monoclinic (P21/c) HfO2 with Nd on 6.25% of the cation sites and compensating vacancies on 1.56% of the O sites, clamped to the polar phase's (001) plane at -2% biaxial strain, in its own lowest orientation, one quasi-random Hf30Nd2O63 cell | r2SCAN+rVV10 | effective coordination number of Nd: 6.1 | mean bond length of neodymium atoms: 2.302 Å | effective coordination number of Hf: 6.6 | mean bond length of hafnium atoms: 2.108 Å | effective coordination number of O: 3.3 | mean bond length of oxygen atoms: 2.113 Å